Computed values

[rev-vdW-DF2] SiC/RhSi(011) (MnP-type, Si-terminated, axes b < a < c) (remark: the surface itself rearranges): minimum bond length from adsorbed-species carbon to surface silicon = 1.78 Å, minimum bond length from adsorbed-species carbon to surface rhodium = 2.21 Å, minimum bond length from adsorbed-species silicon to surface rhodium = 2.46 Å, shortest bond from adsorbate Si to surface Si = 2.71 Å, adsorbate C–Si bond length = 1.83 Å
[r2SCAN on HSE06 geometries] beta-Ga2O3 (space group C2/m), Cu on Ga's site, charge +1, spin 3/2, on the Ga site with 6 O at a mean 2.00 Å, about Cs symmetry, nucleus: O with 2 Ga at 1.84 to 1.94 Å and 1 Cu at 1.95 Å, 1.95 Å from the atom with the most spin, mean of 2 alike: ¹⁷O nuclear quadrupole coupling e²Qq/h = 6.02 MHz, net unpaired spin inside the atomic Voronoi polyhedron = 0.183 electrons
[DFT (PBEsol)] Si solute atom at the Σ9 (114) symmetric tilt grain boundary about the [1-10] axis in body-centred cubic W, solute coverage of one atom per 0.85 nm² (remark: the same calculation in r2SCAN missed its lab check): ΔE_seg for the most stable segregation site, bulk W substitutional reference (negative = attractive) = -1.56 eV
[HSE06 on r2SCAN+rVV10 geometries] 4-layer MoS2 nanosheet in an AbA-BcB-CaC-BcB arrangement, registry given bottom first, anions in caps (remark: not checked against measurements): share of the CBM partial charge density in layer 1 from the bottom = 100 %, share of the CBM partial charge density in layer 2 from the bottom = 0.00 %, share of the CBM partial charge density in layer 3 from the bottom = 0.00 %, share of the CBM partial charge density in layer 4 from the bottom = 0.00 %
[HSE06 hybrid DFT] a-SiO2 on (001)-oriented β-Ga2O3, Ga atom (bonded to 5 O at 1.87 to 2.04 Å; 1.2 Å into the β-Ga2O3 from the interface) in a stack (remark: one small model of the interface): ground-state IAO charge of Ga = 1.18 e
[PBEsol + Boltzmann transport with a constant relaxation time] tetragonal InLa2Ge2 (space group P4/mbm), at the r2SCAN equilibrium geometry (remark: the same calculation in r2SCAN missed its lab check on Hall coefficients for a constant mean free path; the mean Hall coefficient's sign depends on the scattering that is assumed; so anisotropic that a polycrystal's value can lie far from the mean): initial slope dρ_H/dB of the ordinary Hall resistivity for B ∥ a at 295 K (negative if electron-like) = -2.10 ×10⁻¹⁰ m³/C, low-field ordinary RH (295 K, H ∥ c) = 4.34 ×10⁻¹⁰ m³/C, orientationally averaged weak-field ordinary Hall coefficient at 295 K = 0.043 ×10⁻¹⁰ m³/C
[r2SCAN ΔSCF on r2SCAN+rVV10 geometries] α-cristobalite SiO2(101) with 4.9 single silanols per nm², surface O atom (bonded to Si, and to Hf of the adsorbate; 0.3 Å below the adsorbate-free surface's top heavy atom) beside the adsorbed product of the step O-Hf(NEtMe)3* + tBuOH → O-Hf(NEtMe)2(OtBu)* + HNEtMe (earlier: Hf(NEtMe)4 binds at O-H and loses NEtMe as HNEtMe), coverage 0.61 per nm² (remark: its lab check passed, but had no case like this; the product may have lower forms): O 1s BE (vs. E_vac of the adsorbate-free surface, one-point calibration to experiment) = 536.38 eV, O 1s core-level shift with respect to the substrate line = -1.59 eV, O 1s CLS in the initial-state approximation, relative to the substrate peak = -0.91 eV, final-state contribution to the O 1s core-level shift relative to the substrate peak = -0.68 eV
[r2SCAN meta-GGA] amorphous In-Ga oxide (In:Ga = 1:2), O vacancy (charge +1; the missing O was bonded to 1 In and 3 Ga; nearest metals In at 2.0 Å, Ga at 2.1 Å, Ga at 2.2 Å, Ga at 2.4 Å and Ga at 3.1 Å) (remark: not checked against measurements; a learned potential made the glass; this form is never the stable one in HSE06): standard deviation of the full EPR spectrum due to In, Ga and H hyperfine splittings = 499.6 mT, rms EPR linewidth ΔB_rms (whole pattern, In, Ga and H hyperfine structure, top-contributing nucleus left out) = 19.8 mT, spin participation ratio (as a fraction of a cell of about 180 atoms) = 0.038
[HSE06 on r2SCAN geometries] amorphous InGaZnO4 of low density (5.24 g/cm³), In atom (neighbours O at 2.10, 2.10, 2.12, 2.19 and 2.23 Å; nearest metal Zn at 2.98 Å; 3.66 Å from the defect) at an O vacancy holding one H (charge 0; as H on metal; the missing O was bonded to 1 In, 1 Ga and 1 Zn; nearest metals Zn at 1.9 Å, In at 2.3 Å, Ga at 3.2 Å, In at 3.7 Å and In at 3.8 Å) (remark: a learned potential made the glass; it may ionize in a larger cell; this form is never the stable one in HSE06): Ns↑ − Ns↓ in the atom's PAW sphere = 0.018 electrons, l = 1 projected spin population in the atom's PAW augmentation sphere = 0.004 electrons, net spin of d character in the atom's projector augmented-wave sphere = 0.000 electrons
[PBE0-D3(BJ)] gaseous YCl2(NEtMe): Y-Cl bond length (central atom to ligand) = 2.471 Å, Y-N bond length (central atom to ligand) = 2.100 Å, intrinsic atomic orbital partial charge on the central yttrium = 1.27 e, Bader charge of the central Y atom = 2.12 e
[HSE06 on r2SCAN geometries] a-InGaO (In:Ga = 3:1), In atom (bonded to 6 O; 2.72 Å from the defect) at an O vacancy holding two H (charge +2; as one H on metal and a hydroxyl; the missing O was bonded to 1 In and 2 Ga; nearest metals In at 1.8 Å, Ga at 1.8 Å, Ga at 2.7 Å, Ga at 2.9 Å and Ga at 3.5 Å) (remark: such values missed their lab check, which had only other elements; a learned potential made the glass): ¹¹⁵In C_Q = 212 MHz
[DFT (PBEsol)] Ni, O_i, most stable configuration on the diffusion path (remark: a rival form or path lies close; the same calculation in RPBE missed its lab check): relaxation volume = 11.5 Å³
[RPBE//rev-vdW-DF2] SiCl* + H* -> HCl* + Si* step on the Mo(321) slab (remark: not checked against measurements): ΔE of reaction with adsorbates at infinite separation = 1.53 eV
[PBE0-D3(BJ)] gas-phase reaction GeBr4 + H2S → GeBr3(SH) + HBr (remark: not checked against measurements): ΔH(298 K) of reaction = 22.0 kJ mol⁻¹, reaction entropy at 298 K and 1 bar = 18 J/(mol K)
[HSE06 on r2SCAN geometries] a-InZnO (In:Zn = 5:1), Zn atom (neighbours O at 1.82, 1.91, 1.99 and 2.25 Å; nearest metal Zn at 2.88 Å; 2.77 Å from the defect) at interstitial H (charge +1; as a hydroxyl; nearest metals Zn at 2.6 Å, In at 2.7 Å, Zn at 2.8 Å, In at 2.9 Å and In at 3.2 Å) (remark: such values missed their lab check; a learned potential made the glass): ⁶⁷Zn quadrupolar coupling constant C_Q = -40.7 MHz, EFG asymmetry parameter η = 0.80
[ωB97M-V//PBE0-D3(BJ)] gaseous MoCl(OiPr)4: ground-state 2S+1 = 2
[r2SCAN meta-GGA] Mo2N (space group I41/amd), Ru migration by the vacancy mechanism, on Mo's site, paired with a vacancy of Mo (remark: not checked against measurements; the host's order may not be its lowest; the perfect host can distort, which makes this less sure; may not be converged with the cell's size; the host rearranges differently round the pair and the lone vacancy): solute–vacancy binding enthalpy at 0 K (positive when the pair is bound) = 0.47 eV
[PBE0-D3(BJ) on r2SCAN+rVV10 geometries] amorphous SiOCN with 11% H (modelled as Si40O40N18C10H14), reaction Si-N + HF → Si-F + H-N of one molecule with one Si-N bond, at one 1.73 Å bond picked for a low transition state, with the attacked Si bonded to 2 O, 1 N and 1 C, and the leaving N to 3 Si at angles of 107° and 135° to the bond (remark: the glass is a bond-switching model; the attacked bond doesn't fully break): theoretical HOMO–LUMO gap of the product cell at Γ = 6.64 eV
[PBEsol ΔSCF on r2SCAN+rVV10 geometries] pristine surface of amorphous Al2O3, Al atom (bonded to 2 C and Cl, and to O of the surface) of intact adsorbed AlMe2Cl, areal coverage of 0.90 per square nanometer (remark: not checked against measurements; one small patch, and a learned potential made the glass; at best metastable, as a reacted form is lower): Al 2p3/2 binding energy shift relative to Al bonded to 2 C and Cl in gas-phase AlMe2Cl = -1.36 eV
[B3LYP-D4/C-PCM] aqueous oxidation of the Si-H bond of Si(BH3⁻)(SiH3)(OH)-H (a cluster model of silicon with boron) by peracetic acid, etchant conc. 1 M, single-step oxidation, 3 added explicit H₂O (remark: this method missed its lab check; B3LYP-D4 and ωB97M-V disagree, so the saddle may be misplaced): G(top) − G(bottom) at 25 °C for the two points that set the ωB97M-V barrier = 72.8 kJ mol⁻¹
[optB88-vdW//rev-vdW-DF2] CH3CH2CH2CH3 adsorbed on Al-terminated RuAl(100) (remark: the same calculation in rev-vdW-DF2 missed its lab check): surface binding energy of the adsorbate, Eb (negative if bound) = -0.46 eV, formation energy with CH4(g) and H2(g) as reference states = 1.50 eV
[r2SCAN meta-GGA] a Si dangling bond (backed by two Si and one O) near the interface of SiO2 on Si(001), 1.2 Å into the Si from interface 1, total charge 0, reaction: Si-H + HF → Si-F + H2 (remark: one path at one site in one model; not checked against measurements): energy of the transition state relative to the final state = 2.35 eV
[LAK] stack of monoclinic HfO2(010) between Mo(110) electrodes with 5.6 more O per nm², int. 1 (remark: one small model of the interface; the same calculation in HSE06 failed its lab check): ΦBn = EC(oxide) − EF(metal) = 1.47 eV
[r2SCAN-D4//PBE0-D3(BJ)] the gas-phase reaction CoF2 + H2 → CoHF + HF (remark: not checked against measurements; the saddle lies below the separated products; the program warned about an electronic state; oxidative addition wasn't searched): ΔH‡ (298 K), one step, relative to separated reactants = 87.3 kJ mol⁻¹
[r2SCAN-D4//ωB97X-D3(BJ)] the gas-phase silylation SiH2I2 + SiH4 → SiH3SiHI2 + H2 (remark: not checked against measurements): activation enthalpy at 298 K relative to the separated reactants on the singlet surface = 242.2 kJ mol⁻¹
[r2SCAN meta-GGA] Σ57 [1-10] symmetric tilt grain boundary on the (558) plane of body-centred cubic Nb (remark: not checked against measurements): perfect-crystal cleavage energy for the planes of the boundary = 5.10 J m-2
[ωB97M-V//ωB97X-D3(BJ)] removal of one fluorine atom from an isolated MnOF molecule to leave MnO (remark: not checked against measurements; spin-contaminated): D_0 = 4.93 eV
[r2SCAN meta-GGA] GaAs, P_Ga, charge +1, Td symmetry, local vibrational mode: the only one, 3-fold degenerate (remark: the cell may be too small; may lie within the host's longitudinal optical band): harmonic wavenumber ν̃ = 299 cm⁻¹, harmonic vibrational frequency (64-site supercell, single k-point) = 311 cm⁻¹
[r2SCAN+rVV10] Cu (111), bare, reaction MoCl5 → MoCl4* + Cl* at a full inhibitor layer of acetylacetone (enol) (bound by Hacac → C5H7O2* + ½ H2; 2.7 per nm²), less one molecule per cell,, A = 1.48 nm² per cell (remark: an unconfirmed saddle): TS bond length of the reacting Mo–Cl pair = 3.57 Å, TS bond length of the reacting Mo–Cu pair = 2.53 Å, TS bond length of the reacting Cl–Cu pair = 2.50 Å
[scalar-relativistic MP2] isolated neutral K–Os diatomic system, lowest-lying state found, measured from the free-atom dissociation limit (remark: not checked against measurements): energy relative to the separated atoms at R = 0.5 Å = 1932.7 eV, energy relative to the separated atoms at R = 0.6 Å = 1071.1 eV, energy relative to the separated atoms at R = 0.7 Å = 627.0 eV, energy relative to the separated atoms at R = 0.8 Å = 372.1 eV, energy relative to the separated atoms at R = 0.9 Å = 224.9 eV
[r2SCAN ΔSCF] rutile SnO2, Hf_Sn, charge 0, atom: Sn with 6 O at 2.05 to 2.07 Å, 3.7 Å from the defect (remark: such values missed their lab check, which had only other elements): Sn 3d core-level shift relative to the perfect crystal = -0.01 eV, Sn 3d BE shift due to initial-state effects, relative to the perfect lattice = -0.02 eV, ΔEB(Sn 3d) due to final-state effects (vs. the pristine host) = 0.01 eV
[RPBE ΔSCF on r2SCAN+rVV10 geometries] gaseous hexamethyldisilazane (SiMe3(NHSiMe3)), Si atom (bonded to N and 3 C; one of 2 alike), gas phase, single molecule: Si 2p3/2 BE (vs. E_vac, one-point calibration to experiment) = 105.81 eV, Si 2p3/2 CLS relative to Si coordinated to 4 H in an isolated SiH4 molecule = -1.29 eV